{"compound": "tetragonal YTiIr2Al", "space_group": "I-4m2", "method": "PBEsol", "volume per atom [Å3/atom]": 18.1}
{"compound": "rhombohedral Y3Pd2", "space_group": "R-3", "system": "neutral palladium self-interstitial, calculated in a cell of 30 atoms", "method": "r2SCAN", "displacement d_max of the most displaced host atom [Å]": 0.162}
{"compound": "rhombohedral Cu3VS3Se", "space_group": "R3m", "system": "substitutional bromine impurity at the sulfur site, 1 out of 12", "method": "PBEsol", "substitution energy E_sub [eV]": 1.14}
{"compound": "rhombohedral CoCu5Sn6", "space_group": "R-3", "method": "PET-OMat-S (machine-learned potential)", "compression modulus [GPa]": 82}
{"compound": "tetragonal LiAgHgBr4", "space_group": "I-4", "method": "PBEsol", "compression modulus [GPa]": 13}
{"compound": "InAlGa6Sb8", "space_group": "Pm", "system": "middle pair", "method": "TPSSh", "calculated widest band gap in the vicinity of the Fermi level [eV]": 0.644, "calculated occupied-unoccupied gap [eV]": 0.644}
{"compound": "trigonal IrNi3Se8", "space_group": "P-3m1", "system": "ultrathin sheet, 2 ML", "method": "HSE06+D3(BJ)", "electronic density of states near the Fermi level (within about 0.2 eV) [states/eV per atom]": 0.241}
{"compound": "Zn4Se3Te", "space_group": "Amm2", "system": "neutral Zn-on-Te antisite, 32-atom cell", "method": "DD-RSH-CAM", "calculated widest band gap in the vicinity of the Fermi level [eV]": 0.830, "calculated occupied-unoccupied gap [eV]": 0.000, "M_tot per cell [μB]": 2, "highest spin magnetic moment among all atomic sites [μB]": 0.235}
{"compound": "tetragonal MgAg2SiS4(100) slab", "space_group": "I-42m", "system": "5.5 Å thin film", "method": "r2SCAN+D3(BJ)", "calculated Eg^dir [eV]": 2.740}
{"compound": "Ga4Al3As7", "space_group": "Imm2", "system": "Si substituting for As (site 4 of 7), 1 in 14", "method": "r2SCAN", "substitution energy E_sub [eV]": 1.73}
{"compound": "orthorhombic copper(II) molybdate", "space_group": "Cmcm", "method": "PET-OMat-S (machine-learned potential)", "remark": "without LO-TO splitting", "highest-frequency Γ mode without LO–TO splitting [cm⁻¹]": 887}
{"compound": "monoclinic ScAgP2O7", "space_group": "C2", "system": "substitutional arsenic impurity at the phosphorus site, 1 out of 6", "method": "TPSS", "remark": "doubtful: it includes the strain energy of another functional's geometry", "substitution energy E_sub [eV]": 3.94}